Simulation summary

DFT-PBEsol predicts that PtCu2Al (I-4m2) (on the lattice of PtNi2Al) has a wavenumber of the lowest-lying optical phonon at the Brillouin zone centre (negative if imaginary) of 128.3 cm^-1.

DFT-r2SCAN predicts that AsInO3 (Pna21) has a wavenumber of the lowest-lying optical phonon at the Brillouin zone centre (negative if imaginary) of 68.08 cm^-1, an orientationally averaged electronic relative permittivity εr,∞ of 4.552 and a polarization-averaged long-wavelength refractive index of 2.133.

PET-MAD-S 1.6 (machine-learned potential) predicts that IrPt₂Zn (P4/mmm, #123) has a wavenumber of the lowest-lying optical phonon at the Brillouin zone centre (negative if imaginary) of 89.85 cm^-1.

DFT-r2SCAN gives sodium metaborate (NaBO₂) (Cmc2₁, #36) (-1.5% strain applied along the [010] axis) a wavenumber of the lowest-lying optical phonon at the Brillouin zone centre (negative if imaginary) of 46.42 cm^-1.

DFT-HSE06 predicts that Pb₂HgZnS₄ (P3m1, #156) (with the lattice vectors of Cd₂HgZnS₄) has a wavenumber of the lowest-lying optical phonon at the Brillouin zone centre (negative if imaginary) of -48.99 cm^-1.

DFT-r2SCAN gives HfNb₃C₂P₂ (P3m1, #156) a wavenumber of the lowest-lying optical phonon at the Brillouin zone centre (negative if imaginary) of 111.3 cm^-1.

MACE-MPA-0 (machine-learned potential) predicts that CaLa₂SnO₆ (R3, #146) has a wavenumber of the lowest-lying optical phonon at the Brillouin zone centre (negative if imaginary) of 110.8 cm^-1.

DFT-PBEsol predicts that NaBrF2 (P63/mmc) (at 12 GPa) has a wavenumber of the lowest-lying optical phonon at the Brillouin zone centre (negative if imaginary) of -90.80 cm^-1.

PET-OMat-S (machine-learned potential) predicts that AgPtAs (F4̄3m, #216) has a wavenumber of the lowest-lying optical phonon at the Brillouin zone centre (negative if imaginary) of 118.1 cm^-1.

r2SCAN+rVV10 predicts that W₄Se₅Te₃ (P3m1, #156) (uniaxially strained by +3% along [11̄00], zero transverse strain) has a wavenumber of the lowest-lying optical phonon at the Brillouin zone centre (negative if imaginary) of 13.18 cm^-1.

DFT-PBEsol gives LaLuCu₂O₂Se₂ (P4mm, #99) (under biaxial strain of +2% in the (100) plane) a wavenumber of the lowest-lying optical phonon at the Brillouin zone centre (negative if imaginary) of 43.71 cm^-1.

GFN1-xTB (tight binding) gives Ga₃AlAs₃Sb (R3m, #160) (shear strain of +1.2% between the [0001] and [11̄00] directions) a wavenumber of the lowest-lying optical phonon at the Brillouin zone centre (negative if imaginary) of 13.69 cm^-1.